Calculated properties

formula & symmetry & system & method & remark & result \\
\hline
alpha-quartz SiO₂ & - & Hg at the Si position, charge +1, spin 3/2, about C1 symmetry, nucleus: O with 1 Si at 1.69 Å and 1 Hg at 1.98 Å, 2.99 Å from the atom with the most spin & hybrid DFT (HSE06) & a lower, rearranged state exists; the ground state is unsure & ¹⁷O hyperfine coupling (Axx + Ayy + Azz)/3 -15.7 MHz; anisotropic part b of the ¹⁷O hyperfine interaction (A∥ = a_iso + 2b) -37.7 MHz; electric quadrupole interaction constant eQV_zz/h of O-17 -10.3 MHz; η 0.78; net spin within the atom's Voronoi cell 0.729 electrons; site-projected net spin of s character (PAW sphere) 0.011 electrons \\
MgO & Fm-3m & complex formed by Ga at the Mg position and Li at the Mg position, charge -1, spin 1/2, about C2v symmetry, nucleus: O with 5 Mg at 2.05 to 2.12 Å and 1 Ga at 2.18 Å, 2.18 Å from the atom with the most spin, mean of 2 alike & DD-PBE0 on HSE06 geometries & this charge is never the stable one & ¹⁷O hyperfine coupling (Axx + Ayy + Azz)/3 -124 MHz; anisotropic part b of the ¹⁷O hyperfine interaction (A∥ = a_iso + 2b) -11.1 MHz; electric quadrupole interaction constant eQV_zz/h of O-17 -1.01 MHz; net spin within the atom's Voronoi cell 0.077 electrons \\
monoclinic ZrO₂ & P2₁/c & complex formed by Ca at the Zr position and F at the O position, charge 0, spin 1/2, on the O site with 3 Zr at a mean 2.09 Å, about C1 symmetry, nucleus: O with 1 O at 2.13 Å and 4 Zr at 2.22 to 2.35 Å, 2.13 Å from the atom with the most spin & r2SCAN on HSE06 geometries & this charge is never the stable one; in a test radical the isotropic part was over 25% off the all-electron value & ¹⁷O hyperfine coupling (Axx + Ayy + Azz)/3 -82.8 MHz; anisotropic part b of the ¹⁷O hyperfine interaction (A∥ = a_iso + 2b) -58.4 MHz \\
hexagonal La₂O₃ & P-3m1 & Fe at the La position, charge +2, spin 7/2, about Cs symmetry, nucleus: O with 1 Fe at 1.91 Å and 3 La at 2.36 to 2.43 Å, 1.91 Å from the atom with the most spin & DD-PBE0 on HSE06 geometries & - & ¹⁷O hyperfine coupling (Axx + Ayy + Azz)/3 -8.56 MHz; anisotropic part b of the ¹⁷O hyperfine interaction (A∥ = a_iso + 2b) -1.91 MHz; electric quadrupole interaction constant eQV_zz/h of O-17 -1.97 MHz; net spin within the atom's Voronoi cell 0.194 electrons \\
HfZrO4 & Pc & Y on Hf's site next to interstitial H, polar orthorhombic phase, Hf and Zr in alternate (001) planes, charge +1, spin 1/2, about C1 symmetry, nucleus: O with 2 Zr at 2.08 to 2.15 Å, 1 Hf at 2.17 Å and 1 Y at 3.06 Å, 2.74 Å from the atom with the most spin & DD-PBE0 on HSE06 geometries & - & ¹⁷O hyperfine coupling (Axx + Ayy + Azz)/3 -6.78 MHz; anisotropic part b of the ¹⁷O hyperfine interaction (A∥ = a_iso + 2b) -7.81 MHz; electric quadrupole interaction constant eQV_zz/h of O-17 0.67 MHz; net spin within the atom's Voronoi cell 0.045 electrons \\
sapphire (Al₂O₃) & - & complex formed by Y at the Al position and a native O interstitial, charge +1, spin 1/2, about C1 symmetry, nucleus: O with 1 O at 1.32 Å, 2 Al at 1.90 to 2.09 Å and 1 Y at 2.44 Å, 1.32 Å from the atom with the most spin & hybrid DFT (HSE06) & - & ¹⁷O hyperfine coupling (Axx + Ayy + Azz)/3 -24.8 MHz; anisotropic part b of the ¹⁷O hyperfine interaction (A∥ = a_iso + 2b) -54.4 MHz; electric quadrupole interaction constant eQV_zz/h of O-17 -14.7 MHz; η 0.68; net spin within the atom's Voronoi cell 0.281 electrons; site-projected net spin of s character (PAW sphere) 0.005 electrons \\
alpha-quartz GeO2 & P3121 & Al on Ge's site next to Al on Ge's site, charge -1, spin 1/2, about C1 symmetry, nucleus: O with 2 Al at 1.83 to 1.84 Å, with the most spin & DD-PBE0 on HSE06 geometries & - & ¹⁷O hyperfine coupling (Axx + Ayy + Azz)/3 -53.3 MHz; anisotropic part b of the ¹⁷O hyperfine interaction (A∥ = a_iso + 2b) -135 MHz; electric quadrupole interaction constant eQV_zz/h of O-17 -16.0 MHz; net spin within the atom's Voronoi cell 0.930 electrons \\
monoclinic HfO2 & P21/c & Os on Hf's site, charge -1, spin 1/2, about C1 symmetry, nucleus: O with 1 Os at 2.01 Å and 2 Hf at 2.01 to 2.12 Å, 2.01 Å from the atom with the most spin & hybrid DFT (HSE06) & - & ¹⁷O hyperfine coupling (Axx + Ayy + Azz)/3 -1.81 MHz; anisotropic part b of the ¹⁷O hyperfine interaction (A∥ = a_iso + 2b) -6.01 MHz; electric quadrupole interaction constant eQV_zz/h of O-17 -3.46 MHz; η 0.56; net spin within the atom's Voronoi cell 0.041 electrons; spin-up minus spin-down p occupation in the atom's PAW sphere 0.017 electrons \\
beta-Ga₂O₃ & C2/m & Te at the O position, charge +1, spin 1/2, on the O site with 3 Ga at a mean 1.91 Å, about Cs symmetry, nucleus: O with 4 Ga at 1.87 to 2.14 Å, 3.09 Å from the atom with the most spin & PBEsol on HSE06 geometries & this charge is never the stable one & ¹⁷O hyperfine coupling (Axx + Ayy + Azz)/3 -14.0 MHz; anisotropic part b of the ¹⁷O hyperfine interaction (A∥ = a_iso + 2b) -4.06 MHz; electric quadrupole interaction constant eQV_zz/h of O-17 -1.83 MHz; net spin within the atom's Voronoi cell 0.026 electrons \\
cubic Y₂O₃ & - & Zn at the Y position, charge +2, spin 3/2, on the Y site with 6 O at a mean 2.28 Å, about C3 symmetry, nucleus: O with 4 Y at 2.24 to 2.35 Å, 2.73 Å from the atom with the most spin, mean of 3 alike & hybrid DFT (HSE06) & a lower, rearranged state exists; the ground state is unsure & ¹⁷O hyperfine coupling (Axx + Ayy + Azz)/3 -3.62 MHz; anisotropic part b of the ¹⁷O hyperfine interaction (A∥ = a_iso + 2b) -4.52 MHz; electric quadrupole interaction constant eQV_zz/h of O-17 -1.76 MHz; η 0.19; net spin within the atom's Voronoi cell 0.079 electrons; site-projected net spin of s character (PAW sphere) 0.002 electrons \\
rutile TiO₂ & P4₂/mnm & complex formed by Al at the Ti position and F at the O position, charge +1, spin 1/2, about C1 symmetry, nucleus: O with 3 Ti at 1.93 to 1.98 Å, 2.74 Å from the atom with the most spin, mean of 2 alike & hybrid DFT (HSE06) & - & ¹⁷O hyperfine coupling (Axx + Ayy + Azz)/3 -3.12 MHz; anisotropic part b of the ¹⁷O hyperfine interaction (A∥ = a_iso + 2b) -3.25 MHz; electric quadrupole interaction constant eQV_zz/h of O-17 1.64 MHz; η 0.84; net spin within the atom's Voronoi cell 0.017 electrons; site-projected net spin of s character (PAW sphere) 0.001 electrons \\
ZnGaInO₄ & P2/m & N in an interstitial position, Ga and Zn ordered in rows, charge 0, spin 1/2, about Cs symmetry, nucleus: O with 2 Ga at 1.94 to 2.00 Å and 2 Zn at 1.96 Å, 2.59 Å from the atom with the most spin & r2SCAN on HSE06 geometries & in a test radical the isotropic part was over 25% off the all-electron value & ¹⁷O hyperfine coupling (Axx + Ayy + Azz)/3 3.95 MHz; anisotropic part b of the ¹⁷O hyperfine interaction (A∥ = a_iso + 2b) -1.31 MHz \\